Computed values

- WSe$_2$ (0001) with a cubic SrZrO$_3$ (100) overlayer: r2SCAN+rVV10 ideal work of separation (W$_{sep}$) 0.501 J/m², shortest interatomic distance across the interface 3.04 Å, interfacial dipole shift 0.101 eV
- Fm-3m MgO(100) on P63mc CuI(10-10): r2SCAN+rVV10 ideal work of separation (W$_{sep}$) 0.237 J/m², shortest interatomic distance across the interface 2.00 Å, interfacial dipole shift -0.426 eV